Simulation summary

Within HSE, H added to a regular As-As bond near the interface of Al<sub>2</sub>O<sub>3</sub> on the As-terminated (001) face of In<sub>0.5</sub>Ga<sub>0.5</sub>As (in In<sub>0.5</sub>Ga<sub>0.5</sub>As, 1.2 Å from the lower As-terminated In<sub>0.5</sub>Ga<sub>0.5</sub>As(001)/Al<sub>2</sub>O<sub>3</sub> interface (no. 2)) (remark: one site in one model; includes a wider rearrangement of the stack; the passivant doesn't stay bonded at the defect; not checked against measurements) is found to have a binding energy of H relative to a free H atom (positive if bound), charge state +1 before and after binding of 3.22 eV. V_O–H complex near the a-La<sub>2</sub>O<sub>3</sub>/a-SiO<sub>2</sub> interface (0.5 Å into the a-La<sub>2</sub>O<sub>3</sub> from interface 1) was studied in HSE (remark: one site in one model; not checked against measurements), where its binding energy of H relative to a free H atom (positive if bound), charge state +1 before and after binding equals 3.82 eV and its binding energy with respect to atomic H (positive = exothermic binding) at E<sub>F</sub> = E<sub>V</sub> + E<sub>g</sub>/2 of amorphous La<sub>2</sub>O<sub>3</sub> equals 3.60 eV. a near-interface V_Ga-H defect in an Al2O3/GaN(0001) stack (0.8 Å inside GaN from interface 1, Al2O3/GaN on the (0001) Ga face) was studied in HISS (remark: one site in one model; not checked against measurements), where its binding energy of H relative to a free H atom (positive if bound), charge state -1 before and after binding equals 4.97 eV and its energy gain on capture of a neutral H atom from vacuum (Fermi level at the centre of the GaN gap, positive if exothermic) equals 4.97 eV. Within r²SCAN, a near-interface C–H complex (C on the Si site) in HfO<sub>2</sub>/Si(001) (interface 1 (HfO<sub>2</sub> on the upper Si(001) face), 3.2 Å into the Si) (remark: one site in one model; the passivant doesn't stay bonded at the defect; its depth differs with its charge; not checked against measurements) is found to have an E<sub>b</sub> vs. free H atom (E<sub>F</sub> = E<sub>V</sub> of Si, positive if bound) of 3.12 eV, an E<sub>b</sub> vs. free H atom (E<sub>F</sub> at Si midgap, positive if bound) of 2.74 eV and a binding energy E<sub>b</sub> with respect to a free H atom (E<sub>F</sub> at the Si CBM, E<sub>b</sub> > 0 if bound) of 2.37 eV. Within HSE, an O vacancy with added H near the interface of amorphous HfO2 on amorphous Al2O3 (5.5 Å into the amorphous HfO2 from interface 1) (remark: one site in one model; a lower structure may be missing; the passivant doesn't stay bonded at the defect; includes a wider rearrangement of the stack; an unsure charge correction; not checked against measurements) is found to have a binding energy of H relative to a free H atom (positive if bound), Fermi level at the VBM of amorphous HfO<sub>2</sub> of 5.54 eV and a binding energy with respect to atomic H (positive = exothermic binding) at E<sub>F</sub> = E<sub>V</sub> + E<sub>g</sub>/2 of amorphous HfO<sub>2</sub> of 2.77 eV. Mg on Ga's site with added H near the interface of amorphous HfO2 on amorphous InGaZnO4 (3.1 Å into the amorphous InGaZnO4 from interface 1) was studied in HSE (remark: one site in one model; not checked against measurements), where its binding energy of H relative to a free H atom (positive if bound), charge state +1 before and after binding equals 3.23 eV and its binding energy of H relative to a free H atom (positive if bound), charge state 0 before and after binding equals 4.87 eV. an O vacancy with added H near the interface of monoclinic HfO2(001) on amorphous SiO2 (2.5 Å into the monoclinic HfO2 from interface 1) was studied in HISS (remark: one site in one model; the passivant doesn't stay bonded at the defect; its depth differs with its charge; not checked against measurements), where its binding energy of H relative to a free H atom (positive if bound), charge state +2 before and after binding equals 2.22 eV, its binding energy (positive if bound) relative to a free H atom (Fermi level at the VBM of monoclinic HfO2) equals 6.06 eV and its binding energy (positive if bound) relative to a free H atom (Fermi level at mid-gap of monoclinic HfO2) equals 2.80 eV. H-decorated P_Si near the interface of SiO<sub>2</sub> on Si(001), interface model 3 (7.7 Å deep in Si, measured from interface 1) was studied in HISS (remark: one site in one model; the passivant doesn't stay bonded at the defect; its depth differs with its charge; not checked against measurements), where its E<sub>b</sub> vs. free H atom (E<sub>F</sub> = E<sub>V</sub> of Si, positive if bound) equals 1.21 eV. Within r²SCAN, an O vacancy with added H near the interface of amorphous SiO<sub>2</sub> on β-Ga<sub>2</sub>O<sub>3</sub>(-201) (β-Ga<sub>2</sub>O<sub>3</sub>, d = 1.0 Å from interface 1) (remark: one site in one model; a nearby site is lower; a lower state of another sort isn't counted; the passivant doesn't stay bonded at the defect; the defect moves or rebonds away from this site; not checked against measurements) is found to have a binding energy of H relative to a free H atom (positive if bound), charge state +2 before and after binding of 3.88 eV.